rhombohedral ordered Hf$_{1.5}$Zr$_{0.5}$C (R$\bar{3}$m), vanadium incorporated on the hafnium sublattice, 1 of 12 replaced by PET-OMat-S (machine-learned potential) => substitutional energy 0.88 eV
1T-NbS$_2$, nitrogen incorporated on the sulfur sublattice (NS), 1 of 18 replaced by SevenNet-l3i5 (machine-learned potential) (remark: doubtful: it includes the strain energy of another functional's geometry) => substitutional energy 1.03 eV